DFT results

We ran r²SCAN on Ca2 Ir3 La2 Ru1 Sn4 in Fmm2 and found that its D_calc is 8.634 g/cc, its average nearest-neighbour interatomic distance is 2.822 angstrom, its lattice parameter along the a axis is 8.986 angstrom, its b-axis length is 9.019 angstrom, its c-axis length is 14.34 angstrom and its average bond length from Ru to its 4 closest atoms is 2.681 angstrom. We ran PBEsol on B4 Ti1 V1 in P6/mmm and found that its 300 K lattice-scattering resistivity in the basal plane is 7.137 μΩ cm, its c-axis electron-phonon resistivity at 300 K is 8.170 μΩ cm, its λ is 0.277 and its electronic MFP λ_e (T = 300 K) is 13.10 nm. We ran rVV10 on Hf1 Pt1 S6 Zr1 in P3m1 ((0001) plane strained biaxially by +1.5%) and found that its frequency of the lowest Γ-point optical mode (negative values denote imaginary frequencies) is 23.28 cm⁻¹. We ran HSE06 on As4 Cd1 Sn2 Zn1 in I-4 (at 6 GPa) and found that its calculated band-gap energy is 0.87 eV. We ran HSE06 on BaSrBiSbO6 in Cm and found that its formation energy from the elements is -2.03 eV atom⁻¹. When Ca1 N1 O2 Sb1 in Ima2 is calculated with PBEsol (remark: doubtful), the m_h* (harmonic average over directions) is 1.632 mₑ. We ran SCAN on Hg1 Pb2 S1 Te2 in P-3m1 (remark: doubtful: it includes the strain energy of another functional's geometry) and found that its formation energy from the elements is -0.30 eV atom⁻¹. When ordered Al0.5In0.5N in P-4m2 is calculated with vdW-DF-cx, the mixing energy relative to AlN and InN in the F-43m structure is 56.29 meV per atom. We ran MACE-MPA-0 (machine-learned potential) on Ca3Ga2O6 in I4/mmm and found that its B_0 is 125 GPa. We ran HSE06 on BaSF in C2/m and found that its formation energy from the elements is -2.82 eV atom⁻¹. When Ag1 Cl6 In1 Rb2 in Fm-3m (in the Rb2AgGaCl6 lattice) is calculated with LDA, the calculated band-gap energy is 0.71 eV. When Cs2 O5 P2 S1 in Imm2 ((001) plane strained biaxially by +1%) is calculated with LDA, the calculated lowest direct band-gap energy E_dir is 3.943 eV.